DFT results

With r²SCAN+rVV10 with HSE06 band edges, we obtain for F-43m InSb(111)A on R-3m Sr2NI(10-14) a VBO (film − the substrate) of 1.39 eV and a CBO (film − the substrate) of -1.32 eV.
With DFT-r2SCAN, we obtain for P_Ge or P_Si at the Si0.5Ge0.5/Ge(001) heterointerface (sheet concentration of 1.55×10¹⁴ atoms/cm²) (remark: the alloy is an ordered stand-in) an E_seg (from bulk Ge) of -0.22 eV, an E_seg (relative to bulk Si0.5Ge0.5) of 0.06 eV and a partitioning energy (bulk Si0.5Ge0.5 minus bulk Ge) of -0.28 eV.
Calculations on an I-42d AgInS2(110)/P-4m2 AlGaAs2(100) [zincblende (110)] junction with r²SCAN+rVV10 (remark: not checked against measurements) yield a VBO (film − the substrate) of -0.59 eV and a CBO (film − the substrate) of -1.17 eV.
With r²SCAN+rVV10, we obtain for Fm-3m SrO(100) covered by C2/c BiVO4(010) an interface separation energy of 0.94 J m⁻², a d_min (film–substrate) of 2.37 Å and an interfacial dipole energy of 3.12 eV.